Simulation summary

Formula & Space group & System & Theory & Remark & Result \\
\hline
CoGe2 & P42/mnm & +1% biaxial strain in the (001) plane & DFT-HSE06 & - & DOS near E_F (about ±0.2 eV) 0.294 states/eV per atom; elastic strain energy 1.683 meV per atom; direction-averaged in-plane stress σ_ip (positive for tension) 1.833 GPa \\
rhombohedral Pb3Zn2Te5 & No. 166 & - & DFT-r2SCAN & - & volume 30.0 Å^3/atom \\
CoPt12Pd3 & P4/mmm & - & MACE-MPA-0 (machine-learned potential) & without LO-TO splitting & highest-frequency Γ mode without LO–TO splitting 191 cm⁻¹ \\
InAlS2 & Cm & - & MACE-MPA-0 (machine-learned potential) & - & G_H 10.23 GPa; VRH-averaged elastic modulus E 24.59 GPa; ν_H 0.202; polycrystalline longitudinal sound velocity 2.925 km/s; polycrystalline transverse sound velocity 1.788 km/s; θ_D from the mean sound velocity 196.7 K \\
orthorhombic Sc4SnSe3 & No. 65 & -0.75% (010) biaxial strain & DFT-PBEsol & - & DOS near E_F (about ±0.2 eV) 0.460 states/eV per atom; elastic strain energy 1.599 meV per atom; direction-averaged in-plane stress σ_ip (positive for tension) -1.676 GPa \\
trigonal TiNb3S8 & No. 164 & - & DFT (LDA) & - & volume 17.6 Å^3/atom \\
Pd2In3 & P-3m1 & +1.2% biaxial strain in the (0001) plane & DFT-r2SCAN & - & reflectance at 589 nm 57.51 %; RI at 589 nm 2.963; 589 nm extinction coefficient 3.491; RI at 193 nm 1.214; 193 nm extinction coefficient 1.830 \\
orthorhombic HgZnSeTe & No. 31 & +1% [100] uniaxial strain & DFT-r2SCAN & - & volume 28.7 Å^3/atom \\